{"formula": "ScAt3", "sg": "Cmcm", "xc": "HSE06+D3(BJ)", "remark": "doubtful", "harmonic mean of the directional hole effective masses [m0]": 0.315}
{"formula": "Nb2CSb", "sg": "P63/mmc", "case": "on the lattice of Hf2CSb", "xc": "WC", "D(E) averaged from about 0.2 eV below to about 0.2 eV above EF [states/eV per atom]": 0.744}
{"formula": "hexagonal Ni3In", "case": "-0.8% uniaxial strain along [1-100]", "xc": "HISS", "remark": "doubtful: the cell isn't fully relaxed", "magnetic moment per atom [Bohr magnetons per atom]": 0.7}
{"formula": "MgCd3S3Se", "sg": "P3m1", "case": "at 4 GPa", "xc": "DFT (LDA)", "calculated Eg [eV]": 1.0}